Computed values

Formula, Symmetry, System, Functional, Result
Cd1 Hg1 S6 Zr2, R32, "(0001) biaxial strain, ε∥ = +1.6%, ε⊥ = 0", DFT (PBEsol), electron band mass 0.40 mₑ
Ca1 Ga2 P2, P6₃/mmc, "(0001) biaxial strain, ε∥ = +2.4%, ε⊥ = 0", r²SCAN+D4, calculated minimum direct band gap 0.640 eV
CaHgC2O6, R-3, -, DFT (r2SCAN), electron band mass 0.90 mₑ
Ag1 Bi1 I1 P1, R3m, -, DFT-LDA, min. optical phonon freq. at Γ (imag. as negative) 57.58 1/cm